We ran r2SCAN on Sn3PbSi2 (tin lead silicide) [Imm2, orthorhombic] ((100)-plane biaxial strain: +1.2%) and found that its longest Pb–X distance (X = first-shell neighbor) is 2.871 Å and its perpendicular strain ε⊥ along the (100) normal is -0.719 %. When Pb3SnS4 [Amm2] (+0.8% biaxial strain in the (001) plane) is calculated with r2SCAN+rVV10, the longest Pb–X distance (X = first-shell neighbor) is 3.009 Å and the perpendicular strain ε⊥ along the (001) normal is -0.400 %.